| crystal | symmetry | functional | result |
|---|---|---|---|
| Ba2ZnB6O12 | P-1 | r2SCAN meta-GGA | electron density of states mass 0.66 m_e; effective density of conduction states at 300 K 1.3e+19 per cm³; distance to the next conduction band 1.33 eV; hole mass 2.9 m_e; hole density of states mass 5.4 m_e; effective density of valence states at 300 K 3.1e+20 per cm³ |
| Ti2RhAu6 | C2/m | r2SCAN meta-GGA | states at Fermi level with spin-orbit coupling 0.46 per eV per atom |